Relaxed structures from a DFT study of Zn on Hf's site near the interface of amorphous HfO2 on amorphous In3GaZn2O8

They can include metastable forms and reference structures, such as a clean host or a free molecule. Learned potentials proposed many of the starting structures, and made any amorphous part.

A periodic cell (Ga10Hf39In30O160Zn21, net moment 2 μB), relaxed in r2SCAN:
260
Lattice="11 0 0 0 11 0 0 0 26.6804" pbc="T T T"
O 5.956 8.253 0.066
O 7.87 1.431 0.182
O 4.353 5.76 0.35
In 1.695 9.262 0.268
O 4.925 0.242 0.528
Ga 0.871 4.125 0.731
O 3.448 8.289 0.726
O 10.517 5.422 0.929
In 9.708 1.91 1.024
Zn 4.976 2.116 1.103
O 0.364 7.83 1.159
O 7.044 5.241 1.421
O 7.333 9.772 1.367
Zn 6.881 7.261 1.457
O 8.809 7.37 1.634
In 9.579 9.41 1.746
In 4.976 9.499 1.838
Zn 7.175 0.61 1.929
O 0.601 2.657 1.918
O 0.699 10.266 1.909
In 1.894 0.979 1.985
O 1.948 5.093 1.982
In 3.657 6.551 2.122
O 3.531 2.221 2.43
In 8.911 5.264 2.365
Ga 0.725 6.487 2.416
O 9.165 0.387 2.455
O 6.331 2.326 2.6
Zn 5.963 4.195 2.573
O 9.152 3.2 2.828
O 5.391 7.619 2.792
O 3.196 10.423 2.856
Zn 3.016 3.854 3.322
O 2.107 7.369 3.304
O 5.871 10.754 3.388
O 4.583 5.066 3.507
O 10.517 5.929 3.685
In 1.567 9.296 3.671
Zn 4.309 0.866 3.764
O 10.261 9.103 3.856
Zn 7.728 2.407 3.989
In 10.998 3.411 4.023
O 0.677 1.288 4.239
O 7.877 5.631 4.237
In 9.934 0.123 4.489
In 5.758 6.631 4.7
In 9.238 7.404 4.653
O 1.855 3.967 4.819
O 7.29 8.129 4.87
O 8.017 0.713 4.974
In 6.656 9.997 5.243
O 3.505 1.34 5.41
O 7.056 3.114 5.701
O 9.797 3.689 5.668
O 3.824 6.944 5.678
O 1.847 9.36 5.73
Ga 8.088 4.67 5.865
In 1.547 1.153 6.202
In 2.612 5.297 6.24
O 4.745 9.744 6.23
O 6.315 5.539 6.375
O 10.654 0.056 6.5
O 9.907 7.943 6.543
Ga 3.35 8.517 6.496
Ga 4.266 0.438 6.841
Zn 5.499 3.615 6.875
In 7.623 1.437 6.993
Zn 0.317 9.191 6.958
O 7.414 10.361 7.184
O 5.55 1.596 7.402
O 3.826 4.257 7.51
O 8.81 5.329 7.467
O 1.012 5.555 7.485
In 10.583 3.995 7.678
O 2.75 0.314 7.855
O 0.864 2.265 7.901
Ga 9.151 7.07 7.937
O 9.087 2.34 8.095
Zn 6.372 6.076 8.189
O 2.842 8.126 8.231
In 10.333 0.596 8.553
O 6.334 4.095 8.808
O 7.543 7.571 8.752
O 0.505 9.776 8.843
Zn 1.477 6.752 8.975
In 7.024 9.682 9.08
Zn 2.138 1.96 9.339
O 10.416 7.04 9.285
Zn 5.4 1.311 9.405
In 2.651 9.817 9.499
In 4.316 4.477 9.567
O 4.961 10.381 9.587
O 7.276 1.203 9.681
O 9.057 10.038 9.713
In 8.02 3.373 9.753
O 10.054 4.254 9.803
O 5.277 6.448 9.832
O 3.986 2.456 9.882
O 2.652 5.667 10.236
Ga 10.518 8.814 10.247
O 10.434 1.207 10.516
O 2.314 0.469 10.717
O 1.349 8.037 10.696
Ga 9.808 5.921 10.781
In 7.018 7.078 11.007
In 3.764 7.211 11.117
In 8.524 0.567 11.233
O 1.656 2.973 11.185
O 8.012 5.269 11.168
O 6.65 9.109 11.162
O 9.171 7.674 11.335
In 10.607 3.037 11.591
O 3.547 9.172 11.61
Ga 5.153 10.14 11.562
Zn 0.772 0.395 11.841
O 8.493 2.695 11.76
In 3.563 1.929 11.926
O 4.061 4.088 12.085
In 2.032 4.8 12.108
O 10.816 9.7 12.072
O 5.437 0.899 12.227
O 10.873 5.25 12.182
O 5.403 6.774 12.545
In 1.355 8.358 12.785
Zn 8.058 4.218 12.901
O 8.079 10.712 13.035
In 9.142 8.809 13.106
O 10.826 1.516 13.153
O 2.595 6.602 13.189
Ga 4.991 5.11 13.262
O 2.61 0.999 13.563
O 5.22 9.865 13.686
O 6.402 4.095 13.791
O 10.722 7.512 13.879
O 1.234 3.936 13.962
Zn 5.88 8.056 13.988
O 7.733 7.706 14.07
Hf 6.37 0.431 14.22
Zn 3.386 10.377 14.338
O 9.201 4.6 14.415
Hf 10.978 5.596 14.385
Zn 9.784 0.725 14.672
Hf 1.19 2.038 14.694
O 2.248 8.776 14.682
O 4.321 5.299 15.001
O 5.196 1.931 15.092
O 8.089 0.427 15.397
Hf 3.143 6.994 15.351
O 0.488 10.949 15.384
Zn 8.291 6.71 15.565
O 10.435 2.432 15.664
O 4.902 7.981 15.671
Hf 5.822 3.894 15.767
O 1.49 5.92 15.842
O 2.465 2.386 16.238
O 5.87 10.779 16.194
O 10.002 5.953 16.268
O 3.121 10.731 16.293
O 7.486 2.796 16.371
Hf 9.254 3.864 16.439
O 6.958 5.444 16.383
Hf 1.369 9.743 16.671
Hf 4.35 1.212 16.86
O 7.647 7.939 17.045
Hf 5.82 8.936 17.202
Hf 7.795 0.908 17.321
O 2.518 7.831 17.298
O 4.682 3.401 17.353
O 10.811 8.289 17.378
O 0.135 4.107 17.605
Hf 0.65 6.417 17.668
O 9.487 10.68 17.662
Hf 2.015 3.313 17.928
O 9.242 2.075 18.249
O 8.619 4.639 18.231
O 5.961 1.278 18.343
Hf 9.048 8.802 18.336
Hf 7.074 6.021 18.352
O 5.31 7.388 18.424
O 4.497 9.901 18.523
O 7.232 10.02 18.517
O 1.296 10.67 18.477
O 3.371 1.887 18.691
O 2.185 5.182 18.723
O 0.898 2.128 19.138
Hf 10.486 0.556 19.235
Hf 10.041 3.671 19.449
O 5.974 4.826 19.365
Hf 3.596 8.144 19.358
Hf 5.252 3.004 19.458
O 10.681 5.867 19.517
O 8.349 7.181 19.486
O 1.486 7.718 19.753
O 10.02 9.477 19.998
Hf 5.906 10.695 20.031
Hf 2.501 0.673 20.1
O 6.807 2.444 20.575
O 3.626 6.561 20.634
O 4.516 1.018 20.744
O 9.818 1.931 20.703
Hf 1.53 5.772 20.653
O 2.727 9.707 20.741
O 8.712 4.484 20.765
O 5.097 9.027 20.908
O 0.631 0.177 21.016
O 0.491 3.981 21.05
O 4.26 3.67 21.136
Hf 9.304 6.341 21.145
Hf 0.7 9.074 21.208
O 7.359 10.649 21.35
O 2.304 1.882 21.754
O 0.115 6.983 21.898
Hf 0.293 2.12 22.102
Hf 7.528 3.44 22.066
O 8.046 7.616 22.079
Hf 4.405 5.481 22.195
O 6.418 5.157 22.418
O 2.276 5.649 22.55
Hf 3.934 9.131 22.584
Hf 4.174 2.134 22.651
Hf 8.182 9.538 22.677
O 1.975 8.588 22.831
O 10.203 9.396 22.828
O 8.897 5.398 23.087
O 4.364 0.011 23.161
O 4.744 7.346 23.247
O 6.232 2.265 23.348
O 9.01 2.595 23.271
O 4.063 4.043 23.622
O 0.574 0.674 23.746
O 0.52 3.263 23.808
Hf 7.271 6.584 23.786
Hf 1.362 6.897 23.826
O 7.139 8.631 24.184
O 8.585 10.985 24.218
O 3.19 1.802 24.516
Hf 9.793 4.201 24.492
Hf 10.439 10.269 24.721
Hf 7.544 1.691 24.832
O 10.942 5.936 24.904
O 3.736 9.199 24.863
O 5.755 5.837 25.008
O 2.807 6.317 25.081
O 0.586 8.521 25.243
Hf 4.084 0.12 25.26
O 6.143 0.145 25.329
Hf 1.169 1.901 25.267
O 8.038 3.626 25.325
O 8.378 6.378 25.504
Hf 3.863 4.367 25.582
Hf 4.489 7.401 25.594
Zn 7.304 9.494 25.987
O 10.787 0.618 26.216
O 10.634 3.185 26.187
O 9.309 9.137 26.228
O 5.321 3.192 26.28
O 2.217 3.494 26.302
Zn 6.777 4.694 26.282
Hf 10.03 7.132 26.346
O 2.34 0.307 26.48

A periodic cell (Ga10Hf39In30O160Zn21, charge +1, net moment 1 μB), relaxed in r2SCAN:
260
Lattice="11 0 0 0 11 0 0 0 26.6804" pbc="T T T"
In 1.835 9.19 0.186
O 7.819 1.207 0.272
O 4.364 5.657 0.282
O 4.722 0.259 0.534
O 3.672 8.255 0.628
Ga 0.862 4.093 0.743
O 10.46 5.436 0.859
In 9.665 1.843 1.043
Zn 5.072 2.083 1.117
O 0.454 7.759 1.093
O 6.763 9.311 1.068
O 7.029 5.475 1.506
In 9.969 9.331 1.782
Zn 7.277 0.162 1.9
Zn 7.013 7.55 1.911
O 0.95 10.189 1.881
O 0.554 2.662 1.962
O 1.952 5.065 1.964
In 4.815 9.587 1.982
In 3.732 6.482 2.052
In 1.853 1.008 2.33
O 8.9 7.526 2.28
O 9.22 0.183 2.435
O 3.501 2.262 2.381
In 8.931 5.24 2.354
Ga 0.789 6.468 2.429
Zn 6.057 4.302 2.697
O 6.152 2.414 2.753
O 9.086 3.145 2.779
O 5.3 7.665 2.884
O 3.256 10.497 3.1
O 2.205 7.362 3.22
Zn 3.03 3.859 3.354
O 5.989 10.764 3.394
O 4.556 5.098 3.542
Zn 4.581 1.144 3.74
O 10.613 5.78 3.665
In 1.739 9.236 3.849
Zn 7.691 2.303 3.942
In 10.974 3.48 4.011
O 10.538 9.111 3.952
O 0.714 1.286 4.23
O 7.894 5.573 4.219
In 10 0.08 4.544
In 9.248 7.415 4.529
In 5.697 6.633 4.772
O 1.875 3.847 4.888
O 7.272 8.092 4.853
O 8.087 0.672 4.97
In 6.692 9.968 5.282
O 3.596 1.383 5.365
O 7.072 3.055 5.679
O 9.805 3.657 5.677
Ga 8.085 4.627 5.836
O 3.833 6.885 5.823
O 1.922 9.154 5.9
In 1.623 1.378 6.196
In 2.617 5.223 6.301
O 4.788 9.699 6.283
O 6.304 5.458 6.353
O 10.782 0.106 6.516
O 9.873 7.969 6.459
Ga 3.443 8.447 6.691
Ga 4.291 0.423 6.791
Zn 5.504 3.552 6.865
In 7.662 1.429 6.994
Zn 0.298 9.191 6.958
O 7.486 10.352 7.189
O 5.587 1.546 7.399
O 8.782 5.349 7.43
O 3.821 4.147 7.536
O 0.994 5.587 7.478
In 10.549 4.029 7.695
O 2.758 0.37 7.776
O 0.893 2.356 7.92
Ga 9.121 7.113 7.867
O 9.114 2.328 8.109
Zn 6.489 6.003 8.161
O 3.026 8.114 8.488
In 10.388 0.602 8.565
O 7.533 7.599 8.708
O 6.369 4.027 8.785
O 0.552 9.75 8.858
Zn 1.374 6.702 9.029
In 7.048 9.71 9.094
O 10.353 7.055 9.242
Zn 5.416 1.316 9.405
Zn 2.104 2.114 9.406
In 2.663 10 9.442
In 4.373 4.443 9.582
O 4.928 10.4 9.582
O 7.29 1.155 9.69
O 5.353 6.381 9.749
O 9.098 10.046 9.715
In 8.038 3.345 9.774
O 10.046 4.273 9.805
O 4.002 2.446 9.909
O 2.691 5.653 10.183
Ga 10.519 8.797 10.264
O 10.458 1.247 10.516
In 3.766 7.385 10.622
O 2.285 0.556 10.724
O 1.24 7.872 10.748
Ga 9.785 5.943 10.775
In 6.993 7.079 11.03
O 6.586 9.101 11.123
In 8.568 0.571 11.245
O 1.652 3.042 11.186
O 7.993 5.275 11.158
O 9.142 7.686 11.332
O 3.462 9.173 11.55
In 10.615 3.075 11.636
Ga 5.099 10.142 11.565
O 8.497 2.7 11.776
Zn 0.764 0.399 11.867
In 3.56 1.964 11.961
O 4.048 4.102 12.083
In 2.044 4.88 12.077
O 10.827 9.7 12.067
O 5.417 0.905 12.22
O 10.859 5.273 12.172
O 5.253 6.83 12.444
In 1.36 8.342 12.789
Zn 8.086 4.253 12.904
O 8.05 10.689 13.015
In 9.127 8.804 13.117
O 10.791 1.518 13.16
Ga 4.981 5.172 13.213
O 2.274 6.5 13.435
O 2.58 1.003 13.564
O 5.162 9.864 13.634
O 6.408 4.179 13.754
O 1.2 3.912 13.932
O 10.675 7.566 13.926
Zn 5.802 8.041 13.921
O 7.664 7.69 14.023
Hf 6.346 0.415 14.191
O 9.24 4.646 14.405
Hf 0.05 5.647 14.38
Zn 3.357 10.379 14.352
Zn 9.757 0.739 14.68
Hf 1.164 2.054 14.693
O 2.231 8.784 14.71
O 5.205 1.952 15.048
O 4.323 5.317 14.971
O 8.065 0.404 15.389
Hf 3.103 6.963 15.373
O 0.452 10.959 15.379
Zn 8.28 6.714 15.519
O 4.873 7.977 15.636
O 10.409 2.438 15.693
Hf 5.83 3.915 15.718
O 1.497 5.851 15.944
O 5.805 10.765 16.135
O 2.452 2.431 16.227
O 7.502 2.806 16.342
O 10.004 5.982 16.271
O 3.073 10.773 16.298
Hf 9.246 3.911 16.416
O 6.968 5.441 16.382
Hf 1.333 9.76 16.651
Hf 4.337 1.242 16.811
O 7.649 7.907 17.056
Hf 5.814 8.921 17.149
Hf 7.799 0.926 17.303
O 4.723 3.409 17.326
O 2.499 7.845 17.326
O 10.785 8.303 17.378
O 0.072 4.106 17.643
Hf 0.596 6.429 17.684
O 9.494 10.682 17.671
Hf 1.952 3.308 17.926
O 8.585 4.644 18.242
O 5.95 1.278 18.294
O 9.194 2.051 18.33
Hf 9.03 8.815 18.335
Hf 7.049 6.027 18.356
O 5.286 7.387 18.381
O 7.222 10.028 18.435
O 4.503 9.896 18.492
O 1.271 10.673 18.478
O 3.351 1.901 18.66
O 2.144 5.163 18.731
O 0.855 2.118 19.157
Hf 10.454 0.547 19.268
Hf 3.545 8.147 19.277
Hf 5.244 3.005 19.405
O 5.933 4.857 19.403
Hf 9.997 3.669 19.466
O 10.621 5.883 19.546
O 8.273 7.217 19.569
O 1.432 7.71 19.74
O 10.018 9.457 20.005
Hf 5.911 10.703 19.954
Hf 2.509 0.643 20.054
O 6.792 2.43 20.546
Hf 1.5 5.765 20.619
O 3.603 6.586 20.575
O 4.528 1.003 20.699
O 2.754 9.681 20.684
O 9.788 1.947 20.796
O 8.686 4.509 20.788
O 5.183 9.056 20.888
O 0.646 0.164 21.015
O 0.477 3.982 21.043
O 4.211 3.623 21.065
Hf 9.261 6.365 21.163
Hf 0.724 9.075 21.203
O 7.515 10.712 21.154
O 2.316 1.871 21.716
O 0.085 6.983 21.921
Hf 7.559 3.352 22.049
Hf 0.355 2.111 22.083
Hf 4.412 5.434 22.051
O 8.064 7.642 22.32
O 6.426 5.066 22.399
O 2.29 5.601 22.487
Hf 4.166 2.127 22.607
Hf 4.066 9.085 22.569
Hf 8.133 9.657 22.59
O 2.04 8.543 22.783
O 10.17 9.452 22.819
O 4.184 0.041 23.108
O 8.864 5.279 23.131
O 4.699 7.176 23.218
O 6.202 2.248 23.345
O 8.869 2.509 23.459
O 4.079 4.053 23.548
O 6.25 9.278 23.502
Hf 1.38 6.865 23.72
O 0.544 0.655 23.752
O 0.47 3.209 23.812
Hf 7.254 6.413 23.785
O 8.459 10.821 24.342
O 3.25 1.912 24.564
Hf 9.778 4.112 24.55
O 6.599 8.392 24.631
Hf 10.434 10.241 24.72
O 10.957 5.88 24.817
O 3.793 9.119 24.822
Hf 7.417 1.77 24.938
O 5.783 5.724 25.032
O 2.816 6.278 25.028
Hf 4.034 0.097 25.186
O 0.586 8.465 25.189
Hf 1.161 1.843 25.303
O 6.056 0.203 25.362
Hf 4.451 7.267 25.448
Hf 3.908 4.179 25.515
O 8.393 6.462 25.51
O 8.065 3.616 25.57
Zn 7.434 9.761 25.98
O 2.237 0.154 26.197
O 10.714 0.6 26.225
O 5.449 3.085 26.212
O 10.648 3.137 26.227
Hf 10.142 7.085 26.217
O 2.2 3.481 26.296
O 9.364 9.082 26.347
Zn 6.754 4.742 26.437

A periodic cell (Ga10Hf39In30O160Zn21, net moment 2 μB), relaxed in r2SCAN:
260
Lattice="11 0 0 0 11 0 0 0 26.6804" pbc="T T T"
O 6.254 7.903 0.093
O 7.81 1.183 0.216
In 1.772 9.202 0.216
O 4.331 5.664 0.331
O 4.098 0.222 0.603
O 6.348 9.311 0.596
O 3.528 8.233 0.666
Ga 0.817 4.096 0.755
O 10.456 5.476 0.934
In 9.65 1.866 0.994
Zn 4.792 1.963 1.046
O 0.363 7.806 1.155
O 7.03 5.274 1.469
Zn 6.869 7.284 1.838
In 9.875 9.364 1.768
O 0.916 10.257 1.851
Zn 7.194 0.544 1.967
O 0.503 2.672 1.974
O 1.909 5.066 1.997
In 4.645 9.608 1.97
In 3.664 6.496 2.081
O 8.718 7.576 2.289
O 9.152 0.228 2.43
In 1.821 1.029 2.429
In 8.884 5.236 2.393
Ga 0.718 6.467 2.435
O 3.455 2.293 2.498
Zn 5.873 4.128 2.461
O 6.142 2.252 2.685
O 9.04 3.147 2.813
O 5.26 7.686 2.881
O 2.135 7.342 3.271
O 3.186 10.495 3.27
O 5.971 10.682 3.275
Zn 2.967 3.904 3.415
O 4.57 5.061 3.502
O 10.543 5.812 3.699
Zn 4.552 1.096 3.761
O 10.465 9.142 3.934
In 1.653 9.216 3.888
Zn 7.642 2.384 3.982
In 10.925 3.5 4.019
O 0.652 1.336 4.267
O 7.852 5.609 4.267
In 9.933 0.118 4.536
In 9.164 7.463 4.523
In 5.691 6.581 4.738
O 7.997 0.696 4.968
O 1.819 3.85 4.958
O 7.198 8.059 5.017
In 6.632 9.968 5.25
O 3.611 1.463 5.399
O 7.048 3.078 5.728
O 9.767 3.682 5.708
O 3.837 6.881 5.824
Ga 8.077 4.653 5.862
O 1.887 9.122 5.944
In 1.605 1.44 6.193
In 2.603 5.248 6.318
O 4.747 9.74 6.295
O 6.245 5.425 6.396
O 10.742 0.132 6.522
O 9.852 7.987 6.46
Ga 3.437 8.449 6.684
Ga 4.273 0.464 6.803
Zn 5.49 3.566 6.88
In 7.654 1.419 7.009
Zn 0.258 9.22 6.964
O 7.426 10.36 7.191
O 5.571 1.593 7.434
O 8.741 5.372 7.47
O 0.992 5.592 7.518
O 3.817 4.159 7.562
In 10.53 4.046 7.711
O 2.741 0.426 7.796
O 0.871 2.377 7.946
Ga 9.112 7.141 7.87
O 9.094 2.342 8.132
Zn 6.5 6.017 8.186
O 3.044 8.118 8.503
In 10.395 0.63 8.572
O 7.531 7.612 8.738
O 6.361 4.04 8.816
O 0.551 9.772 8.872
Zn 1.373 6.721 9.044
In 7.044 9.716 9.1
O 10.348 7.072 9.246
Zn 5.415 1.316 9.428
Zn 2.119 2.116 9.398
In 2.663 10.015 9.424
In 4.385 4.456 9.618
O 4.913 10.405 9.605
O 7.285 1.16 9.711
O 9.098 10.063 9.724
In 8.032 3.357 9.791
O 10.043 4.286 9.821
O 5.37 6.391 9.78
O 4.005 2.455 9.92
O 2.7 5.669 10.194
Ga 10.522 8.817 10.265
O 10.47 1.255 10.541
In 3.776 7.412 10.607
O 2.295 0.559 10.724
O 1.239 7.879 10.744
Ga 9.793 5.96 10.783
In 7.004 7.1 11.067
O 6.594 9.124 11.137
O 1.661 3.041 11.199
O 8.005 5.294 11.184
In 8.57 0.576 11.253
O 9.159 7.707 11.341
In 10.62 3.097 11.645
O 3.457 9.175 11.584
Ga 5.098 10.146 11.587
O 8.506 2.707 11.789
Zn 0.786 0.419 11.872
In 3.579 1.974 11.961
O 4.069 4.113 12.083
In 2.06 4.885 12.08
O 10.86 9.717 12.076
O 5.428 0.912 12.233
O 10.879 5.286 12.172
O 5.268 6.847 12.469
In 1.396 8.351 12.783
Zn 8.099 4.264 12.92
O 8.092 10.698 13.039
In 9.162 8.81 13.129
O 10.792 1.513 13.169
Ga 5 5.184 13.221
O 2.276 6.495 13.439
O 2.585 0.982 13.536
O 5.196 9.869 13.645
O 6.416 4.171 13.757
O 1.22 3.893 13.928
O 10.706 7.575 13.927
O 7.693 7.669 13.997
Zn 5.832 8.045 13.957
Hf 6.369 0.427 14.21
O 9.291 4.617 14.393
Hf 0.093 5.656 14.383
Zn 3.39 10.374 14.352
Zn 9.779 0.691 14.676
Hf 1.211 2.033 14.688
O 2.264 8.788 14.695
O 4.348 5.331 14.976
O 5.22 1.952 15.054
O 8.086 0.413 15.402
Hf 3.131 6.983 15.38
O 0.491 10.963 15.378
Zn 8.322 6.753 15.53
O 10.409 2.417 15.639
Hf 5.845 3.922 15.729
O 4.902 7.994 15.664
O 1.537 5.848 15.933
O 5.842 10.768 16.141
O 2.474 2.409 16.211
O 10.036 5.996 16.248
O 7.512 2.816 16.332
O 3.116 10.764 16.286
Hf 9.263 3.92 16.411
O 7.009 5.453 16.354
Hf 1.379 9.752 16.67
Hf 4.367 1.233 16.831
O 7.673 7.967 17.02
Hf 5.835 8.949 17.184
Hf 7.824 0.941 17.315
O 4.703 3.418 17.314
O 2.514 7.856 17.296
O 10.822 8.321 17.376
O 0.138 4.096 17.571
Hf 0.661 6.458 17.683
O 9.511 10.694 17.663
Hf 2.027 3.333 17.907
O 9.274 2.092 18.216
O 8.639 4.659 18.203
O 5.971 1.282 18.279
Hf 7.087 6.037 18.333
Hf 9.058 8.818 18.343
O 5.332 7.391 18.4
O 4.532 9.912 18.512
O 7.257 10.046 18.509
O 1.32 10.69 18.464
O 3.387 1.9 18.662
O 2.206 5.18 18.721
O 0.916 2.151 19.127
Hf 10.519 0.565 19.226
O 6.007 4.818 19.346
Hf 5.277 2.99 19.416
Hf 10.06 3.685 19.419
Hf 3.624 8.168 19.353
O 10.7 5.882 19.483
O 8.364 7.184 19.467
O 1.51 7.722 19.732
O 10.051 9.475 20.009
Hf 5.959 10.714 20.044
Hf 2.535 0.687 20.098
O 6.862 2.374 20.468
Hf 1.567 5.78 20.628
O 3.665 6.586 20.622
O 4.547 1.031 20.712
O 9.82 1.943 20.674
O 8.719 4.497 20.72
O 2.753 9.709 20.719
O 5.14 9.04 20.885
O 0.665 0.189 20.995
O 0.483 4.024 21.02
O 4.328 3.643 21.114
Hf 9.344 6.335 21.129
Hf 0.751 9.084 21.211
O 7.386 10.633 21.404
O 2.316 1.928 21.73
O 0.167 6.973 21.882
Hf 7.542 3.392 21.983
Hf 0.296 2.162 22.069
Hf 4.472 5.458 22.148
O 8.122 7.637 22.056
O 6.483 5.13 22.383
O 2.337 5.583 22.497
Hf 4.185 2.136 22.648
Hf 4.012 9.079 22.587
Hf 8.307 9.54 22.695
O 2.065 8.529 22.821
O 10.329 9.404 22.86
O 4.18 0.02 23.078
O 8.943 5.41 23.056
O 6.25 2.268 23.244
O 8.991 2.623 23.236
O 4.907 7.258 23.195
O 0.419 0.795 23.645
O 4.13 4.047 23.605
Hf 7.309 6.58 23.746
O 0.508 3.303 23.797
Hf 1.418 6.817 23.773
O 7.253 8.613 24.177
O 8.687 10.936 24.307
Hf 9.732 4.183 24.498
O 3.241 1.894 24.605
Hf 7.495 1.62 24.79
O 4.064 9.092 24.78
Hf 10.702 10.262 24.759
O 0.032 5.833 24.871
O 5.872 5.804 25.041
O 2.896 6.265 25.014
Hf 4.054 0.068 25.201
O 6.055 0.283 25.162
Hf 1.138 1.924 25.21
O 0.594 8.336 25.198
O 8.032 3.509 25.417
O 8.497 6.276 25.456
O 1.91 10.759 25.504
Hf 3.846 4.239 25.573
Hf 4.565 7.291 25.567
Zn 7.494 9.815 25.738
O 10.742 0.708 26.232
O 10.613 3.224 26.2
Hf 10.145 7.079 26.212
O 2.179 3.453 26.343
Zn 6.805 4.659 26.329
O 9.396 9.102 26.325
O 5.325 3.182 26.389
